DFT results

* a free-standing (100) film of 7 cation layers cut from tetragonal (P42/nmc) Hf0.5Zr0.5O2, indexed on a 3.6 × 3.6 × 5.2 Å cell, Hf and Zr in alternate planes, bare: r²SCAN on r²SCAN+rVV10 geometries (remark: not checked against measurements; the film left that phase as it relaxed, and what it became depends on the search) slab energy in excess of the bulk crystal divided by the total area of both surfaces 1.533 J m-2, E − E(bulk monoclinic P21/c) 620.8 meV per cation, magnitude of the vacuum-level offset between the two faces 0.00 eV
* unsupported (001) nanosheet comprising 6 cationic layers of orthorhombic Pca21-HfO2, polar axis c, with 2 × (O replaced by 2 F) on each face per 26 Å² cell, faces named by its polarization as cut: LDA on r²SCAN+rVV10 geometries (remark: not checked against measurements; the film left that phase as it relaxed, and what it became depends on the search) slab excess energy over the bulk crystal and isolated HF and H2O at 0 K, divided by the combined area of both faces -1.592 J m-2, ΔE vs. bulk m-phase (P21/c) and free HF and H2O at 0 K -385.4 meV per cation, vacuum level of the positively polarized surface relative to the negatively polarized surface 0.00 eV
* a free-standing (111) film of 5 cation layers cut from cubic P-43m ZrO2, with 1 HF taken up on each face per 45 Å² cell: PBEsol on r²SCAN+rVV10 geometries (remark: not checked against measurements; the film left that phase as it relaxed, and what it became depends on the search) surface excess energy per unit area relative to the parent crystal and gaseous HF at 0 K, averaged over both sides 0.335 J m-2, E − E_ref (ref.: bulk monoclinic P21/c with isolated HF at 0 K) 194.4 meV per cation